Simulation summary

[CoF2(H2O)4] in water, octahedral, quartet by ωB97M-V/SMD//B3LYP-D4 with no outer waters => smallest Wiberg bond order among the Co–F bonds 0.22, largest WBI among the Co–F bonds 0.23, cobalt–water Wiberg bond order (WBO) 0.13